PdAu2 in R-3m, (10-11) surface, 6.1 Å film; r2SCAN+SOC; density of states within about 0.2 eV of the Fermi level: 0.529 states/eV per atom
Y2InN(1 1 0) surface in #63, 10.3 Å thick layer; DFT (r2SCAN); density of states within about 0.2 eV of the Fermi level: 0.624 states/eV per atom
LaNiCuAl2(1 0 0) surface in #129, 4.2 Å thick layer; DFT-PBEsol (remark: doubtful); density of states within about 0.2 eV of the Fermi level: 0.737 states/eV per atom
IrRh2Ni2Al5(11-20) surface in #160, 6.2 Å thick layer; N12 (remark: doubtful); density of states within about 0.2 eV of the Fermi level: 0.482 states/eV per atom